Computed values

formula	space group	case	experimental value	theory	remark	result
Ca5Si2N6	C2/c	-	-	the study of doping limits (r2SCAN, against HSE06's band edges)	-	n-type doping limit below the conduction band minimum 0.07 eV; p-type Fermi-level pinning energy above the valence-band maximum 0.26 eV
In7IrAs8S32	I-4	-	-	r2SCAN+rVV10	-	heat of formation -0.26 eV per atom
Zn3Zr3N	Fd-3m, no. 227	-	-	r2SCAN	-	volumetric mass density 7.29 g/cm³; energy relative to the most stable decomposition products -23 meV/atom; energy of cohesion 4.60 eV per atom; density of states at the Fermi energy 0.54 per eV per atom
Ti3NbTl2C2	P3m1	(0001) surface	-	r2SCAN+rVV10	-	surface energy 2.02 J/m^2
Bi7Ta3O18	P1	-	-	an optimally tuned hybrid (PBE-based, with a spin-orbit correction)	-	calculated optimally tuned hybrid-functional separation between the lowest direct gap and the fundamental gap 0.16 eV
Fe3Al2Si3	P-1	interstitial Cu	-	r2SCAN	-	Cu binding energy (one added atom) -1.79 eV; partial atomic volume of a single added Cu atom 12.0 Å³; change in total magnetization of the cell upon insertion of one Cu atom 1 Bohr magnetons
wurtzite MgTe	-	-	band gap = 3.49 eV (β, wurtzite, direct)	r2SCAN+rVV10	-	calculated electronic band gap 3.16 eV
cinnabar-type HgTe	-	-	HgTe (F-43m): band gap = 0.0 eV (300 K)	HSE06	-	calculated electronic band gap 0.96 eV
Ni2LiNaI2O12	P2, no. 3	-	-	r2SCAN+U+rVV10	-	minimum energy separation to the next conduction band for states near the CBM 0.06 eV; lightest principal electron mass 3.56 m_0; effective electron mass mn* in the direction of largest mass 4.98 m_0; splitting between the spin-up and spin-down conduction band minima 0.00 eV; energy of the next band above the CBM at the same k-point, relative to the CBM 0.24 eV; minimum splitting between the top two valence bands near the VBM 0.01 eV
Rh3Zr7	P6_3mc, no. 186	-	-	r2SCAN	-	modulus of rigidity 33 GPa; Young's modulus of elasticity 89 GPa
CdZr2N	P6_3/mmc, no. 194	-	-	r2SCAN	-	B0 129 GPa
WSn3O6	R-3, no. 148	-	-	r2SCAN	-	B0 68 GPa
Cr3N2	R-3c, no. 167	-	-	r2SCAN	the magnetic order is undecided	magnetization M 0.42 μB per atom
Cu8CdBe15Ga8Te32	P-4	-	-	HSEsol	-	magnetization M 0.00 μB per atom
niccolite (NiAs)	-	(20-21) facet, NSP calculation	-	r2SCAN	-	surface energy 0.91 J/m^2
CoZrSi	Pnma, no. 62	-	-	r2SCAN+rVV10	the magnetic order is undecided	magnetization M 0.27 μB per atom